| Formula | Space group | Method | Result |
|---|---|---|---|
| Tl₆SiGeF₁₄ | No. 65 | r2SCAN | density 7.183 g/cm³; mean distance to the nearest neighbour 2.144 Å; lattice constant a 11.16 Å; lattice constant b 11.17 Å; lattice constant c 5.908 Å; mean distance from Ge to its 6 nearest neighbours 1.809 Å |
| Mg₂CdS₃ | No. 36 | PBEsol | density 3.063 g/cm³; mean distance to the nearest neighbour 2.456 Å; lattice constant a 12.15 Å; lattice constant b 7.016 Å; lattice constant c 6.543 Å; mean distance from Cd to its 4 nearest neighbours 2.529 Å |
| Te2Se | P1 | PBE | density 5.850 g/cm³; mean distance to the nearest neighbour 2.679 Å; mean distance from Te to its 2 nearest neighbours 2.771 Å; mean distance from Se to its 2 nearest neighbours 2.679 Å |
| Mn₂BiSbSe₄I₂ | No. 8 | PBEsol | density 6.430 g/cm³; mean distance to the nearest neighbour 2.681 Å; lattice constant a 13.13 Å; lattice constant b 4.035 Å; lattice constant c 9.849 Å; β of the conventional cell 91.60 ° |